amorphous InGaZnO4, Ga atom (bonded to 4 O; 3.66 Å from the defect) at interstitial H (charge -1; as a hydroxyl; nearest metals Zn at 2.4 Å, Zn at 2.5 Å, Ga at 2.5 Å, Ga at 2.5 Å and In at 2.8 Å) by LAK on r²SCAN geometries (remark: such values missed their lab check; a learned potential made the glass; metals trap two of the electrons, and in HSE06 such forms are almost never as stable as charge +1) -> ⁷¹Ga quadrupole coupling constant (C_Q) -13.2 MHz